At the DFT-LDA level, the Pd-Ag compound PdAg (Fd-3m, no. 227) shows a computed bandgap energy of 0.0 eV.
At the HSE06 hybrid DFT level, the La-Rh-In compound LaRhIn<sub>2</sub> (Cmcm, no. 63) shows a computed bandgap energy of 0.0 eV.
At the PBE0 level, CdZn2S3 (I-4m2) (+1.5% biaxial strain in the (001) plane) shows a computed bandgap energy of 3.4 eV.
According to HSE06 hybrid DFT, the Sr-Ni-Al compound SrNi<sub>2</sub>Al<sub>3</sub> (P6/mmm, no. 191) has a computed bandgap energy of 0.0 eV.
According to HISS, In<sub>4</sub>SbAs<sub>3</sub> (Pm-3m, no. 221) has a computed bandgap energy of 0.0 eV.
At the DFT-LDA level, the zirconium tin oxide ZrSnO<sub>4</sub> (P-42<sub>1</sub>m, no. 113) ((2+2) SL) shows a computed bandgap energy of 2.6 eV.
At the r2SCAN meta-GGA level, the lithium nickel telluride LiNiTe<sub>2</sub> (R-3m, no. 166) shows a computed bandgap energy of 0.0 eV.
According to DFT (PBEsol), the Nb-Ta-Mo compound NbTaMo<sub>4</sub> (Cmmm, no. 65) ([100], [001] shear strain component = +4.5%) has a computed bandgap energy of 0.0 eV.